According to r2SCAN, Te 3d core-level photoemission in Cu2GeTe3 (Imm2) (reference: NiTe2, in space group 164) has a Fermi-referenced E_B of 572.97 eV, a ΔBE of 0.35 eV, an initial-state contribution to the core-level shift of -0.14 eV and a screening correction to the initial-state core-level shift of 0.49 eV.

According to r2SCAN, Pt 4f core-level photoemission in Sr5Pt2Ag (I4/mcm) (reference: platinum, in space group 225) has a Fermi-referenced E_B of 71.29 eV, a ΔBE of 0.22 eV, an initial-state contribution to the core-level shift of -0.62 eV and a screening correction to the initial-state core-level shift of 0.85 eV.